- PdSi₆₄ (space group P4̄3m): r²SCAN incompressibility 97 GPa